According to DFT-PBEsol, Ti3O4 [No. 139] has a V/N of 9.7 Å3/atom. According to TASK, FrAu2CuSe2 [No. 12] has a harmonic mean of the directional hole effective masses of 0.577 m_0. At the HISS level, Rb2LiMoF6 [No. 225] (in the unit cell of K2LiMoF6) (remark: without LO-TO splitting) shows an ω_max(Γ) of 558 cm^-1. At the SCAN level, OsHCl6 [No. 12] (P = 2 GPa) shows a largest local spin magnetic moment μ_spin of 1.828 μ_B. At the GW (G0W0@r2SCAN) level, Mg2Zn3S4Te [No. 160] ((0001) biaxial strain, ε∥ = +1.5%, ε⊥ = 0) shows a computed minimum vertical band gap of 1.726 eV. According to PET-OMAD-S (machine-learned potential), GeSi4C5 [No. 82] has a shear modulus (VRH average) of 165.7 GPa, a Young's modulus (Voigt–Reuss–Hill average) of 391.9 GPa, a C11 of 392.8 GPa, a C12 of 94.28 GPa, a C13 of 129.7 GPa and a C33 of 358.8 GPa. At the PBEsol+DMFT level, Sc3NiIn2 [P4/mmm] shows a long-time d-shell moment in the paramagnet (maximum over sites) of 0.072 μ_B, a largest instantaneous d-shell moment m_inst of 1.029 μ_B and a m*/m_band of 1.048. According to OFR2, MgMnPt4Au2N2 [No. 139] (remark: not the ground state) has a N(E) within ~0.2 eV of EF of 0.372 states/eV per atom, a spin polarization near the Fermi level of -2.86 % and a largest local spin magnetic moment μ_spin of 3.457 μ_B. According to DFT-PBEsol, CuAuSn [No. 216] has a V/N of 18.6 Å3/atom. According to DFT-HSE06, In3GaP3Bi [No. 8] has a heat of formation of -0.20 eV per atom. At the HSEsol+SOC level, Sc4PAsBi2 [No. 10] (P = 1.5 GPa) shows a V/N of 21.9 Å3/atom. According to DFT-r2SCAN, HfVNi2Ge4 [No. 99] (in the unit cell of HfTiNi2Ge4) has an average nearest-neighbor distance of 2.531 angstrom and a mean distance between the vanadium site and the 12 closest atoms of 2.771 angstrom.